Zr4NbC5 [R-3m] by r2SCAN -> modulus of rigidity 184 GPa, modulus of elasticity 442 GPa
Sr2BiTaO6 [C2/m], gap: HSE06, wavelength: 1550, height: 310 by r2SCAN with the gap of HSE06, with independent particles -> largest principal refractive index at 1550 nm 2.20
HfTe3 [P21/m] by r2SCAN+rVV10 -> total magnetic moment per atom 0.00 Bohr magnetons per atom
Ga2Mg [Pbam] by r2SCAN -> electron-phonon resistivity at 300 K along the direction of highest conductivity 14.74 μΩ-cm
La2SrO4 [Fd-3m] by r2SCAN -> ΔHf -3.41 eV/atom
CuHf2Si4(111) surface [Cmcm] by r2SCAN -> work function φ 4.27 eV
BaNiO2 [Cmcm], wavelength: 430, thickness: 400, diameter: 20, bias: 0.8, gap: HSE06, bands: semilocal, shift: -0.16 by AMSET (on r2SCAN+U's bands) (remark: with an input set by hand) -> μn (photodiode) 2.8 cm2/V·s, mobility μp of holes in the photodiode material 2.0 cm2/V·s
Sr3Ta2O8 [R-3m] by r2SCANh -> calculated VBM–CBM gap 5.70 eV